Simulation summary

PBE+D3(BJ) gives a two-dimensional crystal of PtS2 (double layer, interlayer rotation 180°, S over a subsurface S site) a binding energy per unit area between the two layers of 0.463 J m-2.
r²SCAN gives a two-dimensional crystal of MnS2 (bilayer, parallel stacking, S over Mn) a largest local magnetic moment (spin contribution) of 2.923 μ_B.
PBE+D3(BJ) gives a two-dimensional crystal of Ga2SeS (2L, θ = 180°, Se atop S) a binding energy per unit area between the two layers of 0.192 J m-2.
HSE gives a two-dimensional crystal of VS2 a magnetic moment of 0.33 μ_B/atom.